{"formula": "Ta2V3Co", "sg": "R-3m", "case": "no spin", "xc": "r²SCAN", "calculated density [g/cm3]": 11.12, "E_coh [eV/atom]": 5.93, "density of states at the Fermi level [per eV per atom]": 1.173}
{"formula": "monoclinic bismuth orthoborate", "sg": "P21/c", "xc": "r2SCAN+rVV10", "modulus of rigidity (G) [GPa]": 35, "modulus of elasticity [GPa]": 90}
{"formula": "orthorhombic La4O4SeS2", "sg": "Amm2", "case": "(013) surface", "xc": "r²SCAN", "surface energy per unit area [J m-2]": 0.8}
{"formula": "monoclinic MnNi3Ge2", "sg": "P21/m", "xc": "r²SCAN", "mean formation energy of a set of vacancies [eV]": 0.78}
{"formula": "Ta3Si2", "sg": "P4/mbm", "case": "(221) surface", "xc": "r²SCAN", "surface energy per unit area [J m-2]": 2.2}
{"formula": "orthorhombic Sr3SiCl2", "sg": "Immm", "case": "(001) surface", "xc": "r2SCAN+rVV10", "surface energy per unit area [J m-2]": 0.3}
{"formula": "orthorhombic MnRhBi3", "sg": "Cmmm", "xc": "r2SCAN+rVV10", "calculated density [g/cm3]": 10.41, "energy above the lowest-energy combination of other phases [meV/atom]": 22, "E_coh [eV/atom]": 3.55, "density of states at the Fermi level [per eV per atom]": 0.38}
{"formula": "hexagonal K2HfO3", "sg": "P63/mcm", "xc": "HSE06", "calculated direct band gap [eV]": 5.77}